Computed values

crystal	space group	case	experimental value	theory	remark	result
wurtzite BeTe	P63mc	-0.75% biaxial strain in the (11-20) plane	-	DFT-r2SCAN	-	energy difference ΔE with respect to the unstrained lattice 1.135 meV atom⁻¹; ⟨σ<sub>∥</sub>⟩ (tension positive) -1.058 GPa
HfV<sub>2</sub>Rh<sub>9</sub>	P-3m1	(0001)-plane biaxial strain: +0.8%	-	r2SCAN+SOC	-	electronic density of states near the Fermi level (within about 0.4 eV) 0.695 states/eV per atom
Na<sub>3</sub>H<sub>2</sub>At	I4/mmm	(001)-plane biaxial strain: +2%	-	r2SCAN+rVV10	-	energy difference ΔE with respect to the unstrained lattice 3.327 meV atom⁻¹; ⟨σ<sub>∥</sub>⟩ (tension positive) 1.188 GPa
NbTiGe	I4/mmm	-	-	r2SCAN+rVV10	-	electronic density of states near the Fermi level (within about 0.2 eV) 0.576 states/eV per atom
AlBN<sub>2</sub>	P3m1	applied [11-20]–[1-100] shear of +6.75%	-	HSE06+BSE	-	refractive index at λ = 589 nm from the Bethe–Salpeter equation 2.298
Nb<sub>7</sub>Pt	P4/mmm	-	-	DFT-PBEsol	doubtful: the average over energy may be far from the value at the Fermi level itself, and can even change the other way	electronic density of states near the Fermi level (within about 0.2 eV) 0.749 states/eV per atom
WMoRu2	P4/mmm	-	-	DFT-PBEsol	-	orientationally averaged ρλ figure of merit 4.457 10⁻¹⁶ Ω m²; product of resistivity and electron mean free path in the ab plane 4.028 10⁻¹⁶ Ω m²; product of resistivity and electron mean free path along the c direction 5.660 10⁻¹⁶ Ω m²; Hill-averaged Poisson ratio 0.318; polycrystalline P-wave velocity 5.954 km s⁻¹; S-wave velocity of the polycrystalline material 3.077 km s⁻¹
Ga<sub>2</sub>CO	R-3m	with the lattice vectors of Al<sub>2</sub>CO	-	optB86b-vdW	-	calculated energy band gap 0.0 eV
ZrV<sub>4</sub>W	F-43m	P = 9 GPa	-	DFT-HSE06	-	mean atomic volume 14 Å³/atom
Ruddlesden-Popper Ba2ZrO4	I4/mmm	+2% uniaxial strain along [100]	-	DFT-r2SCAN	doubtful: two programs disagree under PBEsol	shortest center-to-vertex distance in the Ba coordination polyhedron 2.617 Å
CaFe<sub>2</sub>Si<sub>2</sub>N	I4/mmm	-	-	DFT-HSE06	-	electronic density of states near the Fermi level (within about 0.2 eV) 0.267 states/eV per atom; degree of spin polarisation around E<sub>F</sub> -37.03 %; G<sub>Hill</sub> 44.34 GPa; modulus of elasticity (Hill average) 117.2 GPa; elastic stiffness constant C<sub>11</sub> 116.8 GPa; elastic stiffness constant C<sub>12</sub> 103.4 GPa
HfZrB<sub>4</sub>	Pmmm	-	-	DFT-PBEsol	-	bulk modulus 258 GPa
HfGeO4	I41/a	+2.4% uniaxial strain along [100]	-	TASK	-	calculated smallest direct gap 5.749 eV
Ti<sub>2</sub>S	P-3m1	with the lattice vectors of Hf<sub>2</sub>S	unstrained Ti2S (Pnnm): band gap 0 eV (metallic, no gap)	r2SCAN-L	-	calculated energy band gap 0.0 eV
CaAl2O4	Fd-3m	-	-	DFT-r2SCAN	without LO-TO splitting	top zone-centre optical mode 779 cm-1
Mg<sub>2</sub>Si	P4/nmm	-	Mg2Si (cubic, Fm-3m): formation enthalpy -63.59 kJ/mol	LAK	-	formation energy per atom 0.0 eV atom⁻¹
Hf<sub>2</sub>N<sub>2</sub>S	P-3m1	+2.25% axial strain in the [0001] direction	-	DFT-PBEsol	-	mean atomic volume 14 Å³/atom
Hg<sub>2</sub>Zn<sub>3</sub>S<sub>4</sub>Se	Imm2	-	-	rev-vdW-DF2	-	formation energy per atom -0.6 eV atom⁻¹
La<sub>3</sub>GeTe<sub>2</sub>	P-3m1	-	-	r2SCAN+SOC	-	electronic density of states near the Fermi level (within about 0.2 eV) 0.401 states/eV per atom
NaScOsH6	F-43m	on the lattice of NaLaOsH6	-	DFT-PBEsol	-	lowest zone-center optical phonon frequency (negative if imaginary) -97.31 cm-1; ε<sub>∞</sub> (isotropic average) 6.373; long-wavelength index of refraction (isotropic average) 2.524; Δn (n<sub>e</sub> − n<sub>o</sub>) 0.000
Cs<sub>2</sub>KInBr<sub>4</sub>	P2/m	-	-	DFT-PBEsol	-	bulk modulus 15 GPa
1T-ZrTe2	P-3m1	+1% uniaxial strain along [11-20]	-	HSE06+D3(BJ)	-	calculated energy band gap 0.0 eV
NiCu<sub>3</sub>In<sub>2</sub>	P-3m1	-	-	DFT-PBEsol	without LO-TO splitting	top zone-centre optical mode 201 cm-1
SnTe<sub>3</sub>	P4/mmm	-	-	DFT-r2SCAN	-	cell length a 4.477 Å; unit-cell parameter c 6.456 Å; crystallographic density D<sub>x</sub> 6.436 g/cm^3; average distance from each atom to its closest neighbor 3.166 Å